DFT results

ordered HfS0.5Te1.5 (space group C2/m), neutral vacancy on the Hf sublattice (8-fold site), vs. pure elements, 36 atoms/cell by PET-MAD-S 1.6 (machine-learned potential) (remark: doubtful: it includes the strain energy of another functional's geometry) => energy of formation 5.59 eV
Y5CN4 (space group R-3m), (11-20) surface, 3.4 Å film by r2SCAN => surface energy per unit area 1.72 J m⁻²
Rh6IrFe2 (space group C2/m) by MACE-MPA-0 (machine-learned potential) => frequency of the lowest Γ-point optical mode (negative values denote imaginary frequencies) 95.13 cm⁻¹
O3-TiNaS2 (space group R-3m) by HISS => density of electronic states g(E) within roughly 0.2 eV on either side of the Fermi level 0.521 states/eV per atom, Fermi velocity averaged over the Fermi surface 4.068 10⁵ m/s
HgO (space group P3221), Co substituting for Hg, 1 in 12 by r2SCAN+rVV10 (remark: doubtful) => energy of substitution -0.77 eV
Sn2Te5(010) slab (space group C2/m), 8.6 Å thick layer by HSE06 => computed electronic band gap 1.13 eV
In3Rh2Hf3 (space group P31m), neutral vacancy on the In sublattice, calculated in a cell of 48 atoms by HSE06 => density of electronic states g(E) within roughly 0.4 eV on either side of the Fermi level 0.374 states/eV per atom
CaBa2TeO6, slab model of the (110) surface, ~12 Å thick, outermost O replaced by S by PBEsol => EA 3.79 eV
TaHfCa2N4 (space group P2/m), neutral interstitial N, calculated in a cell of 32 atoms by PBEsol => density of electronic states g(E) within roughly 0.4 eV on either side of the Fermi level 0.197 states/eV per atom
SrSiAs2, slab model of the (110) surface, thickness ≈ 10 Å, indices referred to the ordered cell by WC => valence band maximum below the vacuum level 4.13 eV
MgS2(11-20) slab (space group R-3m), 3.9 Å thick layer by r2SCAN => average nearest-neighbor distance 2.197 Å, slab thickness between the outermost nuclei 2.341 Å, shortest interatomic contact 2.096 Å
Al7Ag3, slab model of the (110) surface, ~12 Å thick ({551} of the parent cubic lattice) by optB88-vdW => density of electronic states g(E) within roughly 0.2 eV on either side of the Fermi level 0.379 states/eV per atom